Formula, Space group, Method, Remark, net spin moment [μ_B/atom]
Tb6Ni7Ga5, Cm, DFT-PBE, 4f moments left out, 0.00
PbC2O4 (lead oxalate), P42/mnm, r2SCAN+rVV10, -, 0.00
MgPbSiTe4, I-4, r2SCAN+rVV10, -, 0.00
NiRb2P2, Cmcm, DFT (r2SCAN), -, 0.12
EuCaK4Te4, I222, DFT-PBE, -, 0.70
rhombohedral AgBiSe2, R-3m, HSEsol, -, 0.00
KCN, R-3m, DFT (r2SCAN), -, 0.00
RhMg3, Cmcm, DFT (r2SCAN), -, 0.00
Cd3O5H4, P-3m1, r2SCAN+D3, -, 0.00
IrScSr2O6 double perovskite, -, DFT (r2SCAN), -, 0.20
TlNO2, P21, DFT-PBEsol, -, 0.00
MnYPO, P4/nmm, r2SCAN+rVV10, -, 0.00
brucite Mg(OH)2, P-3m1, vdW-DF3-opt2, -, 0.00
inverse spinel magnesium indium sulfide, Imma, DFT-PBE, -, 0.00
NaLi2AlF6, Pc, r2SCAN+rVV10, -, 0.00
Mn2Mg, P63/mmc, DFT (r2SCAN), -, 0.00
Cd2RhLi, Fm-3m, DFT (r2SCAN), -, 0.00
BiLa2H3, P-3m1, DFT (r2SCAN), -, 0.00
SnFeF7, Cmc21, DFT-PBE, -, 0.00
C3H6PN, P21/m, r2SCAN+D4, -, 0.00
Ni5Te3, I4/mmm, r2SCAN+rVV10, -, 0.00
Au3La, Cmcm, DFT (r2SCAN), -, 0.00
Co2NiSe2, I4/mmm, DFT (r2SCAN), -, 1.00
Os3Ga2Ge3, P-1, DFT (r2SCAN), -, 0.00